crystal; space group; method; result
Rh4La4Ge3; #15; r2SCAN; "electrons per atom (filled shells, Ge 4s) 1.3; band centre from the Fermi level (filled shells, Ge 4s) -8.90 eV; electrons per atom (filled shells, Ge 4p) 2.8; band centre from the Fermi level (filled shells, Ge 4p) -2.80 eV"
Bi3Rh4La2; #64; r2SCAN; "electrons per atom (filled shells, Bi 6s) 1.6; band centre from the Fermi level (filled shells, Bi 6s) -11.67 eV; electrons per atom (filled shells, Bi 6p) 3.2; band centre from the Fermi level (filled shells, Bi 6p) -3.75 eV"
UCs2Cl2F4; #12; r2SCAN+U; "electrons per atom (filled shells, Cs 5p) 6.0; band centre from the valence band top (filled shells, Cs 5p) -7.68 eV; electrons per atom (filled shells, U 6d) 1.3; band centre from the valence band top (filled shells, U 6d) -4.87 eV; electrons per atom (filled shells, U 5f) 2.7; band centre from the valence band top (filled shells, U 5f) -1.09 eV"
Mn8Mo3Si8; #62; r2SCAN; "electrons per atom (filled shells, Mo 4d) 5.6; band centre from the Fermi level (filled shells, Mo 4d) -2.92 eV; electrons per atom (filled shells, Mn 3d) 5.9; band centre from the Fermi level (filled shells, Mn 3d) -2.57 eV; electrons per atom (filled shells, Si 3p) 3.0; band centre from the Fermi level (filled shells, Si 3p) -4.30 eV"
LaSb2; #14; r2SCAN+rVV10; "electrons per atom (filled shells, Sb 5p) 3.4; band centre from the Fermi level (filled shells, Sb 5p) -2.59 eV"
Ga2MoNb3C2; #156; r2SCAN; "electrons per atom (filled shells, Ga 4p) 2.1; band centre from the Fermi level (filled shells, Ga 4p) -3.17 eV; electrons per atom (filled shells, C 2p) 3.1; band centre from the Fermi level (filled shells, C 2p) -5.05 eV"
In5Ni2Nb4; #10; r2SCAN; "electrons per atom (filled shells, Nb 4d) 4.4; band centre from the Fermi level (filled shells, Nb 4d) -2.37 eV; electrons per atom (filled shells, Ni 3d) 8.8; band centre from the Fermi level (filled shells, Ni 3d) -2.45 eV; electrons per atom (filled shells, In 5s) 1.0; band centre from the Fermi level (filled shells, In 5s) -6.49 eV"
Al2K2Sb2O7; #164; r2SCAN; "electrons per atom (filled shells, Sb 5p) 1.7; band centre from the valence band top (filled shells, Sb 5p) -2.82 eV; electrons per atom (filled shells, O 2p) 5.2; band centre from the valence band top (filled shells, O 2p) -2.11 eV"
C14H20CoN8O8; #2; r2SCAN+rVV10; "electrons per atom (filled shells, N 2p) 3.1; band centre from the valence band top (filled shells, N 2p) -5.56 eV; electrons per atom (filled shells, H 1s) 0.5; band centre from the valence band top (filled shells, H 1s) -7.92 eV"
V3O4F2; #2; r2SCAN+U; "electrons per atom (filled shells, V 3d) 3.0; band centre from the valence band top (filled shells, V 3d) -2.83 eV; electrons per atom (filled shells, O 2p) 4.9; band centre from the valence band top (filled shells, O 2p) -4.23 eV; electrons per atom (filled shells, F 2p) 5.6; band centre from the valence band top (filled shells, F 2p) -6.51 eV"
ordered Rb0.5Li0.5Br; #63; r2SCAN+rVV10; "electrons per atom (filled shells, Rb 4p) 6.0; band centre from the valence band top (filled shells, Rb 4p) -8.99 eV; electrons per atom (filled shells, Br 4p) 5.8; band centre from the valence band top (filled shells, Br 4p) -0.93 eV"
AlRhTh; #189; r2SCAN; "electrons per atom (filled shells, Al 3p) 2.0; band centre from the Fermi level (filled shells, Al 3p) -2.63 eV"
Tl3Ca2UTe6; C2/m; r2SCAN+rVV10; "electrons per atom (filled shells, Te 5s) 1.7; band centre from the valence band top (filled shells, Te 5s) -10.32 eV; electrons per atom (filled shells, Te 5p) 4.6; band centre from the valence band top (filled shells, Te 5p) -1.77 eV"
C3H11Br3InNSi; P21/c; r2SCAN+rVV10; "electrons per atom (filled shells, In 5p) 0.9; band centre from the valence band top (filled shells, In 5p) -1.93 eV; electrons per atom (filled shells, Si 3p) 1.7; band centre from the valence band top (filled shells, Si 3p) -3.89 eV; electrons per atom (filled shells, C 2p) 3.7; band centre from the valence band top (filled shells, C 2p) -2.85 eV"
Na3Ce2PaSe6; C2/m; r2SCAN+rVV10; "electrons per atom (filled shells, Ce 5d) 1.8; electrons per atom (filled shells, Ce 4f) 1.3; band centre from the Fermi level (filled shells, Ce 4f) -0.89 eV; electrons per atom (filled shells, Pa 6d) 2.3; electrons per atom (filled shells, Pa 5f) 1.9; band centre from the Fermi level (filled shells, Pa 5f) -1.15 eV"
RuYbCa2O6; #14; r2SCAN; "electrons per atom (filled shells, O 2p) 5.0; band centre from the valence band top (filled shells, O 2p) -2.78 eV"
AgYBaTe3; #11; r2SCAN+rVV10; "electrons per atom (filled shells, Ag 4d) 9.9; band centre from the valence band top (filled shells, Ag 4d) -4.19 eV; electrons per atom (filled shells, Ba 5p) 6.0; band centre from the valence band top (filled shells, Ba 5p) -13.48 eV; electrons per atom (filled shells, Y 4d) 1.9; electrons per atom (filled shells, Te 5s) 1.8"
C18H36F6N4NiO6S4; #2; r2SCAN+rVV10; "electrons per atom (filled shells, N 2p) 3.4; band centre from the valence band top (filled shells, N 2p) -5.96 eV; electrons per atom (filled shells, H 1s) 0.6; band centre from the valence band top (filled shells, H 1s) -5.77 eV; electrons per atom (filled shells, Ni 3d) 8.6; band centre from the valence band top (filled shells, Ni 3d) -0.83 eV"
CoMnBaAs2; #119; r2SCAN; "electrons per atom (filled shells, Ba 5p) 6.0; band centre from the Fermi level (filled shells, Ba 5p) -13.99 eV; electrons per atom (filled shells, Mn 3d) 5.6; band centre from the Fermi level (filled shells, Mn 3d) -2.96 eV; electrons per atom (filled shells, Co 3d) 7.7; band centre from the Fermi level (filled shells, Co 3d) -2.47 eV"
Sn7Ni2Y3; #65; r2SCAN; "electrons per atom (filled shells, Y 4d) 2.2; band centre from the Fermi level (filled shells, Y 4d) -2.49 eV; electrons per atom (filled shells, Ni 3d) 9.0; band centre from the Fermi level (filled shells, Ni 3d) -2.35 eV; electrons per atom (filled shells, Sn 5s) 1.4; band centre from the Fermi level (filled shells, Sn 5s) -7.74 eV"
Sc6GeSe3S2; #12; r2SCAN; "electrons per atom (filled shells, Sc 3d) 1.9; band centre from the Fermi level (filled shells, Sc 3d) -3.26 eV; electrons per atom (filled shells, Ge 4s) 1.4; band centre from the Fermi level (filled shells, Ge 4s) -9.15 eV; electrons per atom (filled shells, Ge 4p) 3.4; band centre from the Fermi level (filled shells, Ge 4p) -2.47 eV"
C6H6N4O3Pb; #14; r2SCAN+rVV10; "electrons per atom (filled shells, O 2p) 4.8; band centre from the valence band top (filled shells, O 2p) -4.10 eV; electrons per atom (filled shells, N 2p) 3.3; band centre from the valence band top (filled shells, N 2p) -4.54 eV; electrons per atom (filled shells, H 1s) 0.6; band centre from the valence band top (filled shells, H 1s) -6.69 eV"
GaIn2Sr5; #55; r2SCAN; "electrons per atom (filled shells, In 5s) 1.7; band centre from the Fermi level (filled shells, In 5s) -5.07 eV; electrons per atom (filled shells, In 5p) 3.1; band centre from the Fermi level (filled shells, In 5p) -0.97 eV; electrons per atom (filled shells, Ga 4s) 1.7; band centre from the Fermi level (filled shells, Ga 4s) -5.73 eV"
Ni9Mg2Y; #166; r2SCAN; "electrons per atom (filled shells, Y 4d) 2.4; band centre from the Fermi level (filled shells, Y 4d) -2.91 eV; electrons per atom (filled shells, Ni 3d) 8.9; band centre from the Fermi level (filled shells, Ni 3d) -1.96 eV"